First-principles data

| Compound | Space group | System | Functional | Remark | Result |
|---|---|---|---|---|---|
| orthorhombic ordered Mg₀.₆Cd₀.₄O | Immm, no. 71 | - | PBEsol | - | formation energy per atom -2.07 eV per atom |
| tetragonal BiCu₂LiS₄ | I4̄2m, no. 121 | ε_biax = +0.75% in the (001) plane | r2SCAN | - | lowest Γ-point phonon frequency excluding acoustic modes (imaginary reported as negative) 71.19 cm^-1 |
| cubic CuAuSb | F4̄3m, no. 216 | at the lattice parameters of AuSnSb | r2SCAN | without LO-TO splitting | highest optical phonon frequency at Γ 69 cm^-1 |
| cubic ZnMgGe | F4̄3m, no. 216 | - | PBEsol | doubtful: two programs disagree under PBEsol | dimensionless electron–phonon coupling λel-ph 0.290 |
| rhombohedral MoB₃ | R3̄m, no. 166 | (0001) plane strained biaxially by +2.4%, remaining dimensions unchanged | SCAN | - | electronic density of states near the Fermi level (within about 0.2 eV) 0.113 states/eV per atom |
| tetragonal IrTaCa | P4/nmm, no. 129 | - | LDA | - | formation energy per atom -0.38 eV per atom |
| orthorhombic ordered In₀.₅Ga₀.₅P₀.₅As₀.₅ | Pmm2, no. 25 | - | DD-RSH-CAM | - | theoretical energy gap 1.06 eV |
| hexagonal CuAgNa₂Se₂ | P6̄m2, no. 187 | - | MS2 | doubtful: it includes the strain energy of another functional's geometry | formation energy per atom -0.53 eV per atom |